Calculated properties

We ran optB88-vdW//r2SCAN+rVV10 on HfCl4 adsorbed on a full inhibitor layer of bis(dimethylamino)dimethylsilane (bound by SiMe2(NMe2)2 → SiC6H17N2* + ½ H2; 1.9 per nm²) on Ru (0001), bare (supercell area of 1.57 nm²) (remark: not checked against measurements) and found that its adsorption energy of the intact molecule, negative when bound is -0.85 eV.
We ran rev-vdW-DF2//r2SCAN+rVV10 on (cyclopentadienyl)tris(dimethylamido)hafnium adsorbed on a full inhibitor layer of acetic acid (bound by AcOH → C2H3O2* + ½ H2; 6.7 per nm²) on Cu (111), bare (supercell area of 1.48 nm²) (remark: not checked against measurements) and found that its adsorption energy of the intact molecule, negative when bound is -0.50 eV.
When HfCl4 adsorbed on a full inhibitor layer of HCOOH (bound by HCOOH + OH* → CHO2* + H2O; 4.1 per nm²), less one molecule per cell, on amorphous SiO2 with 4.1×10¹⁴ OH/cm² (supercell area of 1.45 nm²) is calculated with rev-vdW-DF2//r2SCAN+rVV10 (remark: not checked against measurements; one patch of a glass that a learned potential made; the slab has a lower form), the adsorption energy of the intact molecule, negative when bound is -0.89 eV.
When phenol adsorbed on amorphous Si3N4 with 4.3×10¹⁴ cm⁻² NH2 and 4.3×10¹⁴ cm⁻² NH (supercell area of 1.16 nm²) is calculated with HSE06-D3(BJ)//r2SCAN+rVV10 (remark: not checked against measurements; one patch of a glass that a learned potential made; the slab has a lower form), the adsorption energy of the intact molecule, negative when bound is -1.19 eV.
When MoCl5 adsorbed on a full inhibitor layer of 3-hexyne (bound by hexyne → C6H9* + ½ H2; 3.4 per nm²) on W (110), bare (supercell area of 1.48 nm²) is calculated with rev-vdW-DF2//r2SCAN+rVV10 (remark: not checked against measurements; the adsorbed precursor is ionized, so this holds only at about one per cell), the adsorption energy of the intact molecule, negative when bound is -1.24 eV.
We ran rev-vdW-DF2//r2SCAN+rVV10 on tricarbonyl(1,3-cyclohexadiene)ruthenium adsorbed on a full inhibitor layer of acetic acid (bound by AcOH → C2H3O2* + ½ H2; 5.6 per nm²), less one molecule per cell, on bare TiN(100) (1.78 nm² cell) (remark: not checked against measurements) and found that its adsorption energy of the intact molecule, negative when bound is -1.01 eV.
We ran rev-vdW-DF2//r2SCAN+rVV10 on methoxytrimethylsilane adsorbed on Mo (110), bare (supercell area of 1.12 nm²) (remark: this method missed its lab check on desorption) and found that its adsorption energy of the intact molecule, negative when bound is -0.85 eV.
We ran HSE06-D3(BJ)//r2SCAN+rVV10 on MoCl5 adsorbed on a full inhibitor layer of butyltrihydroxysilane (bound by Si(nBu)(OH)3 + OH* → SiC4H11O3* + H2O; 3.6 per nm²), less one molecule per cell, on amorphous Al2O3 with 7.2×10¹⁴ OH/cm² (supercell area of 1.11 nm²) (remark: not checked against measurements; includes a rearrangement of the surface; one patch of a glass that a learned potential made; the reference layer relaxed to a lower form; the slab has a lower form) and found that its adsorption energy of the intact molecule, negative when bound is -1.39 eV.